Computed values

Within ωB97X-D3(BJ), the reactant complex of the gas-phase protolysis Ti(CH3)Cl3 + CH3OH → Ti(CH3O)Cl3 + CH4 (singlet) is found to have a d(H–C) for the bond formed by the reaction of 3.56 Å and a H–C Mayer BO (bond made in the reaction) of 0.00.
the transition state of the gas-phase protolysis Pt(CH3)CpCl2 + HCl → PtCpCl3 + CH4 (reaction path with spin multiplicity 1) was studied in ωB97X-D3(BJ), where its length of the forming H–C bond equals 1.13 Å and its Mayer bond order of the forming H-C bond equals 0.80.
the transition state for conversion of Si(CH3)2(OH)2 and H2O into Si(CH3)(OH)3 and CH4 by homogeneous vapor-phase protonolysis (reaction path with spin multiplicity 1) was studied in ωB97X-D3(BJ), where its length of the forming H–C bond equals 1.36 Å and its Mayer bond order of the forming H-C bond equals 0.45.
Within ωB97X-D3(BJ), the reactant complex of the gas-phase protolysis Al(CH3CH(CH3)O)(CH3)2 + PH3 → Al(CH3CH(CH3)O)(CH3)(PH2) + CH4 (total electron spin 0) is found to have a d(H–C) for the bond formed by the reaction of 3.83 Å and a H–C Mayer BO (bond made in the reaction) of 0.00.
the transition state of the gas-phase protolysis ScCp2Cl + CH3OH → Sc(CH3O)CpCl + CpH (reaction path with spin multiplicity 1) was studied in ωB97X-D3(BJ), where its length of the forming H–C bond equals 1.30 Å and its Mayer bond order of the forming H-C bond equals 0.54.
the product complex of the gas-phase protolysis Ir(CH2CHCHCH2)Cp + N2H4 → Ir(CH2CHCHCH2)(NH2NH) + CpH (total electron spin 0) was studied in ωB97X-D3(BJ), where its d(H–C) for the bond formed by the reaction equals 1.10 Å and its H–C Mayer BO (bond made in the reaction) equals 0.91.
the reactant complex of the gas-phase protolysis TaH3Cp2 + HCl → TaH3CpCl + CpH (total electron spin 0) was studied in ωB97X-D3(BJ), where its d(H–C) for the bond formed by the reaction equals 2.76 Å and its H–C Mayer BO (bond made in the reaction) equals 0.00.
Within ωB97X-D3(BJ), the transition state of the gas-phase protolysis Rh(EtCp)(CO)2 + CH3CH2OH → Rh(CH3CH2O)(CO)2 + EtCpH (singlet path; EtCpH: 1-ethylcyclopentadiene) is found to have a length of the forming H–C bond of 1.27 Å and a Mayer bond order of the forming H-C bond of 0.61.
Within ωB97X-D3(BJ), the transition state of the gas-phase protolysis Cu(P(CH3)3)Cp + HI → Cu(P(CH3)3)I + CpH (reaction path with spin multiplicity 1) is found to have a length of the forming H–C bond of 1.87 Å and a Mayer bond order of the forming H-C bond of 0.14.
Within ωB97X-D3(BJ), the product complex of the gas-phase protolysis Ni(CH2CHCH2)Cp + PH3 → Ni(PH2)Cp + CH3CHCH2 (total electron spin 0) is found to have a d(H–C) for the bond formed by the reaction of 1.10 Å and a H–C Mayer BO (bond made in the reaction) of 0.96.
Within ωB97X-D3(BJ), the transition state of the gas-phase protolysis TiH(CH3)Cp2 + H2 → TiH2Cp2 + CH4 (reaction path with spin multiplicity 1) is found to have a length of the forming H–C bond of 1.52 Å and a Mayer bond order of the forming H-C bond of 0.26.
Within ωB97X-D3(BJ), the B(CH3)3···CH3CH2OH precursor complex on the gas-phase protolysis pathway to B(CH3)2(OCH2CH3) + CH4 (total electron spin 0) is found to have a d(H–C) for the bond formed by the reaction of 2.58 Å and a H–C Mayer BO (bond made in the reaction) of 0.00.